Simulation summary

ferroelectric orthorhombic HfO2, silicon at the hafnium position, net spin 1 μB at charge +1 and 0 μB at charge 0 / DFT-r2SCAN (remark: from an extrapolated curve; such values missed their lab check) / Franck–Condon energy E_FC in final charge state +1, from the ground-state geometry of initial charge state 0: 1.18 eV / Huang–Rhys factor in charge state +1, starting from the geometry of charge state 0: 37
α-quartz O2Si (P3221), germanium–carbon complex (Ge_Si–C_Si), net spin 1 μB at charge -1 and 0 μB at charge -2 / DD-r²SCAN (remark: one charge is never the lowest (negative U); the same atoms are lower as another defect; such values missed their lab check) / Franck–Condon energy E_FC in final charge state -1, from the ground-state geometry of initial charge state -2: 2.01 eV / Huang–Rhys factor in charge state -1, starting from the geometry of charge state -2: 67 / ħΩ (charge -1, -1/-2 configuration coordinate): 26 meV / Franck–Condon energy E_FC in final charge state -2, from the ground-state geometry of initial charge state -1: 2.09 eV / Huang–Rhys factor in charge state -2, starting from the geometry of charge state -1: 76 / ħΩ (charge -2, -1/-2 configuration coordinate): 24 meV